Simulation summary

Task: estimate the HSE06 result for an interstitial Ti atom in AlN (q = +2, spin state 2S = 2).
Answer: shortest Ti–N interatomic distance 2.00 Å, k_stretch(Ti–N) for the nearest N 11.4 eV/Å², interatomic distance r(Ti–N) to the 2nd through 3rd closest N atoms 2.16 Å, bond-stretching force constant between titanium and each of its 2nd to 3rd closest nitrogen atoms 6.3 eV/Å², d(Ti–N) for the 4th–5th nearest N atoms 2.25 Å and Ti–N stretching force constant for the 4th to 5th nearest N atoms 3.3 eV/Å²